First-principles data

compound	symmetry	case	theory	remark	result
o-HfO<sub>2</sub>	Pca2<sub>1</sub>, No. 29	pair made of a Ti-on-Hf substitution and a Si-on-Hf substitution (TiHf–SiHf), charge +1, spin 1/2, about C1 symmetry, nucleus: Si with 6 O at 1.77 to 1.86 Å, part of the defect, 1.83 Å from the atom with the most spin	PBEsol on HSE06 geometries	a lower, rearranged state exists; the electron may be partly the host's own; the isotropic part lacks core polarization	isotropic part of the ²⁹Si hyperfine tensor 22.9 MHz; anisotropic HF interaction constant b for ²⁹Si (defined by A∥ = a + 2b) -0.30 MHz
hydroxylated α-cristobalite SiO<sub>2</sub>(101) with 4.9 single silanols per nm²	-	etch step (*O)2(*S)SiF + HF(g) + NH3(g) → (*O)(*S)SiF2 + *OH + NH3(g) (HF breaking the Si-O back bond, with NH3 as the proton's relay; S in place of one of the site's O neighbours), simulation cell with a 1.63 nm² cross-section parallel to the surface	HSE06-D3(BJ)//r2SCAN+rVV10	r2SCAN+rVV10 missed its lab check on barriers; a higher saddle may lie on the way; the saddle covers only a later part of the step	activation barrier relative to the adsorbed state 1.29 eV; energy of the transition state relative to the isolated reactants -0.35 eV
HfF4(100)	-	ligand transfer F* + Zn(CH3)2 → CH3* + ZnF(CH3), which hands CH3 to a top Hf atom (originally bonded to 6 F), 1.52 nm² cell	r2SCAN+rVV10	-	change in zero-point energy on adsorption, before reaction 0.07 eV; ΔE<sub>ZPE</sub> for the reaction, from isolated reactants to isolated products -0.02 eV
sinoite (Si<sub>2</sub>N<sub>2</sub>O)	-	Co-on-Si substitution (CoSi), charge -2, spin 3/2, about C1 symmetry, nucleus: Si with 1 O at 1.56 Å and 3 N at 1.74 to 1.75 Å, 3.13 Å from the atom with the most spin	PBEsol on HSE06 geometries	the isotropic part lacks core polarization	isotropic part of the ²⁹Si hyperfine tensor -6.73 MHz; anisotropic HF interaction constant b for ²⁹Si (defined by A∥ = a + 2b) -0.63 MHz
bare GaN(10-10)	-	ordered monolayer of the carboxylic acid C7H5F9O2 (R-COOH → RCOO* + H*, R = 1H,1H,2H,2H-perfluorohexyl, H* on a surface anion), 2.03 molecules per nm², 1 per cell	rev-vdW-DF2	not checked against measurements	average reaction energy per adsorbate (uncoated surface and gas as reference, negative = favourable) -3.95 eV; monolayer formation energy per unit area from the uncoated surface and the gas (negative if favourable) -8.0 eV/nm²
surface scission of the Co–CH<sub>3</sub>CH(CH<sub>3</sub>)NCHCNCH(CH<sub>3</sub>)CH<sub>3</sub> bond, Co(CH<sub>3</sub>CH(CH<sub>3</sub>)NCHCNCH(CH<sub>3</sub>)CH<sub>3</sub>)* → Co* + CH<sub>3</sub>CH(CH<sub>3</sub>)NCHCNCH(CH<sub>3</sub>)CH<sub>3</sub>*, on CoSi<sub>2</sub>(110) with mixed Co/Si termination	-	-	r2SCAN+rVV10//rev-vdW-DF2	the same calculation in rev-vdW-DF2 missed its lab check; an earlier saddle may be higher	forward activation barrier from the adsorbed reactant 0.20 eV
In-Ga-O in the amorphous phase (In:Ga at. ratio 1:5)	-	O atom (bonded to 1 In and 2 Ga; 3.95 Å from the defect) at an O vacancy (charge +2; the missing O was bonded to 1 In and 2 Ga; nearest metals Ga at 2.4 Å, Ga at 2.6 Å, In at 2.6 Å, In at 3.0 Å and Ga at 3.1 Å)	DFT-r2SCAN	such values missed their lab check; a learned potential made the glass; includes a lasting rearrangement of the glass	¹⁷O QCC (C_Q) 1.80 MHz; asymmetry η<sub>Q</sub> of the quadrupole coupling tensor 0.71
reaction Al(N(CH3)2)3* → Al(N(CH3)2)2* + N(CH3)2* on Al-terminated θ-CuAl2(001) precovered with 21.9 Cu per nm²	-	1.83 nm² of surface per periodic cell	optB88-vdW//rev-vdW-DF2	the same calculation in rev-vdW-DF2 missed its lab check on clean surfaces' barriers; the layer has a lower arrangement that the search missed; the surface itself rearranges; the layer rearranges into a lower form than its reference; the layer is metastable	transition-state energy referenced to the vapor-phase reactant -2.29 eV; transition-state destabilization relative to the clean surface, both energies referenced to the gas (positive = less stable) -0.34 eV
4H-SiC	P6<sub>3</sub>mc, No. 186	pair made of a Sc-on-Si substitution and a P-on-C substitution (ScSi–PC), lowest-energy configuration for each charge state	DFT-HSE06	not checked against measurements	lowest principal elastic dipole moment at charge 0 (positive sign: defect expands the lattice) 16.4 eV; intermediate eigenvalue of the elastic dipole tensor in charge state 0 (positive for lattice expansion) 35.6 eV; largest principal value of the elastic dipole tensor in charge state 0 (positive for lattice expansion) 35.6 eV
ZrN (zirconium nitride)	Fm-3m, No. 225	interstitial O (O<sub>i</sub>), ground-state configuration, O adjacent to 4 Zr and 4 N	DFT-r2SCAN	rough, from a coarse k-mesh	trace of the relaxation volume tensor 11.1 Å^3
SiHCl<sub>3</sub>(ads) → SiHCl<sub>2</sub>(ads) + Cl(ads) on Si-terminated tetragonal WSi<sub>2</sub>(112), CO-precovered at 9.6 nm⁻²	-	1.24 nm² of surface per periodic cell	rev-vdW-DF2	this method missed its lab check on clean surfaces' barriers; the surface itself rearranges; the layer rearranges into a lower form than its reference; the layer has a lower arrangement that the search missed; counts from the reactant's rearranged layer; the top may be too high, as its layer is in a higher form than the reactant's; the search may have missed a lower arrangement of the layer; may include a further rebuilding of the surface; the layer is metastable	forward activation barrier from the adsorbed reactant 1.20 eV
short-circuited capacitor of wurtzite Al<sub>0.67</sub>Sc<sub>0.33</sub>N (0001) between a Mo(110) bottom electrode and an Al(111) top electrode	-	8 cation planes thick, ordered alloy with zigzag chains of the rarer cation, bcc Mo and fcc Al strained to fit the film, abrupt single-domain model, polarized toward the top interface, at the interface that the polarization points away from	r2SCAN+rVV10	not checked against measurements	density of atomic contacts across the interface between film-side Sc and electrode-side Mo 15.7 per nm²; minimum d(Sc–Mo) across the interface (film Sc, electrode Mo) 2.74 angstrom; mean separation of film Sc and electrode Mo atoms in contact across the interface 3.28 angstrom